DFT results

Au1 Ti4 Zn1 [P4/mmm] by PET-OMat-S (machine-learned potential) → elastic stiffness constant C44 88.78 GPa, νH 0.298, polycrystalline longitudinal elastic wave velocity vl 4.968 km/s, S-wave velocity of the polycrystalline material 2.664 km/s, elastic-constant Debye temperature TD 346.2 K
Ga1 Pt3 Ti2 [P4/mmm] by MACE-MPA-0 (machine-learned potential) → elastic stiffness constant C44 52.23 GPa, νH 0.387
As1 B4 P2 Sb1 [P-4m2] by GFN1-xTB (tight binding) → elastic stiffness constant C44 130.8 GPa, νH 0.192, estimated Vickers hardness (empirical correlation) 17.27 GPa, polycrystalline longitudinal elastic wave velocity vl 7.990 km/s, S-wave velocity of the polycrystalline material 4.932 km/s, elastic-constant Debye temperature TD 683.2 K
Hf4PtS6Se4 [P3m1] by PET-MAD-S 1.6+D3(BJ) (machine-learned potential) → elastic stiffness constant C44 9.98 GPa, νH 0.234
HfNiC [P-62m] by PBEsol → elastic stiffness constant C44 143.0 GPa, νH 0.311, polycrystalline longitudinal elastic wave velocity vl 5.669 km/s, S-wave velocity of the polycrystalline material 2.970 km/s, elastic-constant Debye temperature TD 445.7 K
Al3 Co1 Ni1 Pt1 [P4mm] by MACE-MPA-0 (machine-learned potential) → elastic stiffness constant C44 101.1 GPa, νH 0.353, polycrystalline longitudinal elastic wave velocity vl 5.604 km/s, S-wave velocity of the polycrystalline material 2.673 km/s, elastic-constant Debye temperature TD 383.6 K
Ag1 In2 P1 Se2 [I-4m2] by LDA → elastic stiffness constant C44 21.88 GPa, νH 0.375, polycrystalline longitudinal elastic wave velocity vl 3.995 km/s, S-wave velocity of the polycrystalline material 1.787 km/s, elastic-constant Debye temperature TD 202.0 K
Ta2W [I4/mmm] by PET-OMAD-S (machine-learned potential) → elastic stiffness constant C44 54.81 GPa, νH 0.376, polycrystalline longitudinal elastic wave velocity vl 3.943 km/s, S-wave velocity of the polycrystalline material 1.758 km/s, elastic-constant Debye temperature TD 229.8 K
Lu5YO9 [P31m] by SevenNet-0 (machine-learned potential) → elastic stiffness constant C44 77.10 GPa, νH 0.390, polycrystalline longitudinal elastic wave velocity vl 4.717 km/s, S-wave velocity of the polycrystalline material 2.001 km/s, elastic-constant Debye temperature TD 287.2 K
MoSi2-type FeAl2 by PET-OMAD-S (machine-learned potential) → elastic stiffness constant C44 148.4 GPa, maximum phonon frequency at Γ (simulation cell) 449.4 cm^-1, νH 0.236, polycrystalline longitudinal elastic wave velocity vl 7.477 km/s, S-wave velocity of the polycrystalline material 4.392 km/s, elastic-constant Debye temperature TD 625.5 K
Ag3CuCl4 [I-42m] by MACE-MPA-0 (machine-learned potential) → elastic stiffness constant C44 4.69 GPa, νH 0.449, polycrystalline longitudinal elastic wave velocity vl 3.063 km/s, S-wave velocity of the polycrystalline material 0.936 km/s, elastic-constant Debye temperature TD 107.4 K
Ge1 Hf1 N2 O1 [I4mm] by MACE-MPA-0 (machine-learned potential) → elastic stiffness constant C44 26.68 GPa, νH 0.365
As2 Be1 K2 Rb2 [R-3m] by PET-OMAD-S (machine-learned potential) → elastic stiffness constant C44 2.60 GPa, νH 0.341, polycrystalline longitudinal elastic wave velocity vl 2.893 km/s, S-wave velocity of the polycrystalline material 1.420 km/s, elastic-constant Debye temperature TD 144.4 K
Bi2 Mn2 Sr1 [P-3m1] by HISS (remark: not the ground state) → elastic stiffness constant C44 23.89 GPa, maximum atom-resolved spin moment 4.790 μB, νH 0.247, polycrystalline longitudinal elastic wave velocity vl 3.327 km/s, S-wave velocity of the polycrystalline material 1.929 km/s, elastic-constant Debye temperature TD 201.8 K
Cl6 In1 Li1 Na2 [R3] by PET-MAD-S 1.6 (machine-learned potential) → elastic stiffness constant C44 5.69 GPa, maximum phonon frequency at Γ (simulation cell) 283.5 cm^-1, νH 0.269, polycrystalline longitudinal elastic wave velocity vl 3.290 km/s, S-wave velocity of the polycrystalline material 1.851 km/s, elastic-constant Debye temperature TD 209.3 K
Ru3 Ti1 [Pm-3m] by PBEsol → elastic stiffness constant C44 152.9 GPa, νH 0.313, polycrystalline longitudinal elastic wave velocity vl 6.395 km/s, S-wave velocity of the polycrystalline material 3.336 km/s, elastic-constant Debye temperature TD 463.6 K